{"compound": "amorphous HfO2 with 6.7 OH per nm²", "system": "reaction Si2H6 → SiH3* + SiH3*, 1.19 nm² cell, gas at 10 Pa", "method": "transition-state theory on rev-vdW-DF2//r²SCAN+rVV10", "remark": "this method missed its lab check on sticking probabilities; one patch of a glass that a learned potential made; other bonds change too; with estimated vibrations", "decadic logarithm of the rate coefficient in s⁻¹ for reaction out of the adsorbed state at 250 °C": 3.3}
{"compound": "amorphous SiO2 with 4.1 OH per 100 Å² of surface", "system": "reaction O-[C10H23Si]* + Hf(NMe2)4 → O-Hf(NMe2)3* + [C10H23Si]NMe2 (Hf(NMe2)4 = tetrakis(dimethylamido)hafnium) at a full inhibitor layer of (dimethylamino)dimethyl(octyl)silane (bound by SiMe2(nOct)(NMe2) + H* → SiC10H23* + C2H7N; 2.8 per nm²), in-plane cell area 1.45 nm², pressure of the gas 10 Pa", "method": "transition-state theory on HSE06-D3(BJ)//r²SCAN+rVV10", "remark": "not checked against measurements; one patch of a glass that a learned potential made; the slab has a lower form; with estimated vibrations", "decadic logarithm of the rate coefficient in s⁻¹ for reaction out of the adsorbed state at 250 °C": -20.3}
{"compound": "bare Ru(0001)", "system": "reaction Mn(EtCp)2 → Mn(EtCp)* + EtCp* (Mn(EtCp)2 = bis(ethylcyclopentadienyl)manganese), 1.01 nm² cell, gas at 10 Pa", "method": "transition-state theory on rev-vdW-DF2//r²SCAN+rVV10", "remark": "this method missed its lab check on sticking probabilities; crowded by its periodic images; from a constrained structure, not a true saddle; the adsorbed molecule has a nearly broken bond; with estimated vibrations", "decadic logarithm of the rate coefficient in s⁻¹ for reaction out of the adsorbed state at 250 °C": 7.8}
{"compound": "bare Cu(111)", "system": "reaction Ir(MeCp)(chd) → Ir(MeCp)* + chd* (Ir(MeCp)(chd) = (1,3-cyclohexadiene)(methylcyclopentadienyl)iridium), 0.88 nm² cell, gas at 10 Pa", "method": "transition-state theory on optB88-vdW//r²SCAN+rVV10", "remark": "r2SCAN+rVV10 missed its lab check on sticking probabilities; with estimated vibrations", "decadic logarithm of the rate coefficient in s⁻¹ for reaction out of the adsorbed state at 250 °C": 4.7}
{"compound": "0.50 ML O/W(110) in the (2×1) phase (3-fold hollow sites)", "system": "reaction [C4H9S]* + Hf(NMe2)4 → NMe2* + [C4H9S]Hf(NMe2)3 (Hf(NMe2)4 = tetrakis(dimethylamido)hafnium) at a full inhibitor layer of butanethiol (bound by BuSH → C4H9S* + ½ H2; 5.3 per nm²), less one molecule per cell,, in-plane cell area 1.70 nm², pressure of the gas 10 Pa", "method": "transition-state theory on rev-vdW-DF2//r²SCAN+rVV10", "remark": "not checked against measurements; from a constrained structure, not a true saddle; the reference layer relaxed to a lower form; with estimated vibrations", "decadic logarithm of the rate coefficient in s⁻¹ for reaction out of the adsorbed state at 250 °C": -24.9}